Relaxed structures from a DFT study of Ti on Al's site in Ga7AlAs8 (F-43m)

They can include metastable forms and reference structures, such as a clean host or a free molecule. Learned potentials proposed many of the starting structures, and made any amorphous part.

A periodic cell (Al3As32Ga28Ti, charge -1, net moment 2 μB), relaxed in DD-RSH-CAM:
64
Lattice="0 11.3396 0 -11.3396 0 0 0 0 11.3396" pbc="T T T"
Al -0.005 5.668 0.004
Al -5.668 11.33 0.004
As -7.087 1.397 1.39
As -1.416 1.419 1.414
As -9.937 4.249 1.389
As -4.247 4.252 1.423
As -7.083 7.086 1.42
As -1.396 7.096 1.397
As -9.919 9.921 1.413
As -4.24 9.939 1.396
Ga -2.837 0.008 2.837
Ga -11.338 2.838 2.834
Ga -5.694 2.82 2.816
Ga -8.516 5.643 2.816
Ga -2.82 5.701 2.819
Ga -11.328 8.498 2.837
Ga -5.637 8.516 2.817
Ga -8.497 11.335 2.835
As -9.948 1.386 4.247
As -7.138 4.198 4.193
As -1.424 4.253 4.246
As -4.201 7.137 4.201
As -7.081 9.913 4.249
As -1.397 9.938 4.24
As -4.253 1.427 4.253
As -9.91 7.081 4.253
Ga -8.521 2.815 5.632
Ga -2.818 8.516 5.638
Ga -5.668 0 5.667
Ga -2.816 2.82 5.692
Ga -11.338 5.666 5.667
Ti -5.677 5.658 5.676
Ga -8.516 8.519 5.691
Al -0.005 11.33 5.666
As -7.08 1.433 7.081
As -1.391 1.397 7.086
As -4.193 4.199 7.136
As -9.904 4.256 7.081
As -7.137 7.143 7.135
As -1.421 7.086 7.083
As -9.937 9.945 7.086
As -4.25 9.914 7.081
Ga -8.495 0.011 8.493
Ga -11.325 2.841 8.493
Ga -5.631 2.817 8.52
Ga -2.817 5.643 8.515
Ga -8.519 5.706 8.519
Ga -5.693 8.518 8.515
Ga 0.001 8.501 8.497
Ga -2.835 11.335 8.496
As -9.916 1.42 9.916
As -4.248 1.386 9.948
As -1.39 4.249 9.935
As -7.081 4.256 9.903
As -9.949 7.088 9.948
As -4.254 7.081 9.909
As -7.087 9.945 9.936
As -1.415 9.921 9.92
Ga -11.335 0.002 11.335
Ga -8.494 2.842 11.325
Ga -2.836 2.839 11.337
Ga -5.667 5.666 11.338
Ga -8.497 8.501 11.338
Ga -2.838 8.498 11.328
